Calculated properties

SnIn2Te (space group I-42d, no. 122) | r2SCAN meta-GGA | modulus of elasticity in shear 17 GPa | E 44 GPa
Tb5NiS4 (space group C2/m) | r2SCAN meta-GGA | modulus of elasticity in shear 50 GPa | E 125 GPa
YSr5O6 (space group C2/m, no. 12) | r2SCAN meta-GGA | modulus of elasticity in shear 65 GPa | E 160 GPa
Ag11Ba3 (space group Immm, no. 71) | r2SCAN meta-GGA | modulus of elasticity in shear 19 GPa | E 51 GPa
Sc2GeO5 (space group C2/c) | r2SCAN+rVV10 | modulus of elasticity in shear 67 GPa | E 176 GPa
Ti4CsS8 (space group R-3m, no. 166) | r2SCAN meta-GGA | modulus of elasticity in shear 16 GPa | E 39 GPa
SnCdAg2SeS3 (space group Cm, no. 8) | r2SCAN+rVV10 | modulus of elasticity in shear 13 GPa | E 36 GPa
La5PS4 (space group I4/mmm) | r2SCAN+rVV10 | modulus of elasticity in shear 45 GPa | E 116 GPa
CeRhSb (space group Pnma) | r2SCAN+rVV10 | modulus of elasticity in shear 41 GPa | E 108 GPa
SnCu3Pt4 (space group I4/mmm, no. 139) | r2SCAN meta-GGA | modulus of elasticity in shear 67 GPa | E 182 GPa
Bi3SbS6 (space group P21/m, no. 11) | r2SCAN+D4 | modulus of elasticity in shear 17 GPa | E 44 GPa
Hf3MgN4 (space group R-3m, no. 166) | r2SCAN meta-GGA | modulus of elasticity in shear 157 GPa | E 385 GPa
Lu3AlO6 (space group Cmc21) | r2SCAN meta-GGA | modulus of elasticity in shear 77 GPa | E 200 GPa
ThBa2O4 (space group Pbam, no. 55) | r2SCAN meta-GGA | modulus of elasticity in shear 39 GPa | E 102 GPa
InYTe2 (space group R3m, no. 160) | r2SCAN+rVV10 | modulus of elasticity in shear 19 GPa | E 47 GPa
Tl5Y3 (space group Cmcm, no. 63) | r2SCAN meta-GGA | modulus of elasticity in shear 24 GPa | E 64 GPa
V3C2 (space group Cmcm, no. 63) | r2SCAN meta-GGA | modulus of elasticity in shear 173 GPa | E 433 GPa
Mo2BC (space group Cmcm, no. 63) | r2SCAN meta-GGA | modulus of elasticity in shear 196 GPa | E 493 GPa; vs measured: Young's modulus = 460 GPa (orthorhombic)
Cu2BeSnTe4 (space group I-4) | r2SCAN+rVV10 | modulus of elasticity in shear 28 GPa | E 71 GPa
HfGe (space group Immm, no. 71) | r2SCAN meta-GGA | modulus of elasticity in shear 44 GPa | E 117 GPa
Ra4CoO6 (space group R-3c) | r2SCAN meta-GGA | modulus of elasticity in shear 35 GPa | E 91 GPa
InSbSe (space group Pm, no. 6) | r2SCAN+rVV10 | modulus of elasticity in shear 11 GPa | E 28 GPa
CaCO3 (space group P-1, no. 2) | r2SCAN meta-GGA | modulus of elasticity in shear 29 GPa | E 77 GPa; vs measured: CaCO3 (R-3c): Young's modulus = 88.3 GPa (polycrystal, pressed powder compact, 8 um particles, extrapolated to zero porosity, beam bending); CaCO3 (calcite, R-3c): shear modulus = 32 GPa (298 K, polycrystalline average)
AgTiZr (space group P4/nmm, no. 129) | r2SCAN meta-GGA | modulus of elasticity in shear 41 GPa | E 109 GPa